{"formula": "BaLaNiRuO₆(100) surface", "sg": "I4̄, tetragonal", "case": "5.5 Å film", "xc": "HSE06", "remark": "doubtful: the run may have ended in a false, metastable or unconverged electronic or spin state", "ionisation energy [eV]": 5.7}
{"formula": "CaAuAs(112̄0) surface", "sg": "P6₃mc, hexagonal", "case": "11.0 Å film", "xc": "PBEsol", "ionisation energy [eV]": 4.1}
{"formula": "Bi₂Sb₄Se₄Te₅", "sg": "Cm, monoclinic", "case": "2D form, 2 layers", "xc": "rVV10", "remark": "doubtful", "ionisation energy [eV]": 5.0}
{"formula": "Y₄CuIn(010) surface", "sg": "P2₁/m, monoclinic", "case": "3.5 Å film", "xc": "r2SCAN", "ionisation energy [eV]": 2.8}